Calculations on a neutral Sn vacancy in Ba2SnBiO6 (space group Fm-3m) (40-atom cell, from the pure elements) with hybrid DFT (HSE06) (remark: doubtful: it includes the strain energy of another functional's geometry) yield a defect formation enthalpy ΔHf of 4.6 eV. With DFT (PBEsol), we obtain for a neutral N interstitial in Ta6NbN7 (space group Amm2) (28-atom cell, from the pure elements) a defect formation enthalpy ΔHf of 4.9 eV. With vdW-DF-cx, we obtain for Y_Ir[0] (5-fold site) in YIr₂Si₂ (space group P4/nmm) (30-atom cell, from the pure elements) (remark: doubtful: it includes the strain energy of another functional's geometry) a defect formation enthalpy ΔHf of 3.8 eV. With DFT (r2SCAN), we obtain for V_Ca[0] in Ca₂TiPt₃Si₄ (space group P4̄m2) (30-atom cell, from the pure elements) a defect formation enthalpy ΔHf of 4.0 eV. Calculations on V_Au[0] in TaFe₄Au (space group F4̄3m) (24-atom cell, from the pure elements) with DFT (r2SCAN) yield a defect formation enthalpy ΔHf of 3.0 eV. Calculations on V_Sr[0] in SrCa₂Pd₂ (space group P4/mbm) (30-atom cell, from the pure elements) with r2SCAN+D3(BJ) yield a defect formation enthalpy ΔHf of 1.4 eV. With DFT (r2SCAN), we obtain for V_Cu[0] in L12 PtCu₃ (32-atom cell, Cu-rich) a defect formation enthalpy ΔHf of 1.4 eV. With AM05, we obtain for a neutral Hf vacancy (site 2 of 2) in Hf4ZnInC2 (space group P-6m2) (32-atom cell, from the pure elements) (remark: doubtful: it includes the strain energy of another functional's geometry) a defect formation enthalpy ΔHf of 5.1 eV. Calculations on V_Se[0] (site 1 of 4) in W₃SnS₄Se₄ (space group Pm) (24-atom cell, from the pure elements) with PET-MAD-S 1.6 (machine-learned potential) (remark: doubtful: it includes the strain energy of another functional's geometry) yield a defect formation enthalpy ΔHf of 0.8 eV. Calculations on Oᵢ[0] in Sn₂GeSiO₈ (space group Imm2) (36-atom cell, from the pure elements) with r2SCAN+D3(BJ)-ATM (remark: doubtful: it includes the strain energy of another functional's geometry) yield a defect formation enthalpy ΔHf of 2.3 eV. Calculations on a neutral Zn vacancy (8-fold site) in Ca2Zn3Ga4Sn (space group P-4m2) (30-atom cell, from the pure elements) with DFT (PBEsol) yield a defect formation enthalpy ΔHf of 0.5 eV. Calculations on V_S[0] (next to 2 Mo and 1 Ti) in TiMo₃S₆Se₂ (space group Pmm2) (24-atom cell, from the pure elements) with r2SCAN+D3(BJ) yield a defect formation enthalpy ΔHf of 2.6 eV. With hybrid DFT (HSE06), we obtain for V_Cl[0] in CsZnInCl₆ (space group P312) (27-atom cell, from the pure elements) (remark: doubtful: it includes the strain energy of another functional's geometry) a defect formation enthalpy ΔHf of 2.7 eV. With r2SCAN+SOC, we obtain for V_Ta[0] in TaIr₂Ga (space group P4/mmm) (32-atom cell, from the pure elements) a defect formation enthalpy ΔHf of 3.1 eV. With PET-OMat-S (machine-learned potential), we obtain for V_Sc[0] (next to 6 Se) in ScSbSe₂Te (space group P1) (30-atom cell, from the pure elements) (remark: doubtful: it includes the strain energy of another functional's geometry) a defect formation enthalpy ΔHf of 4.7 eV. Calculations on V_Ge[0] (site 5 of 6) in SnGe₆STe₆ (space group Cm) (42-atom cell, from the pure elements) with DFT (r2SCAN) (remark: doubtful) yield a defect formation enthalpy ΔHf of 0.2 eV.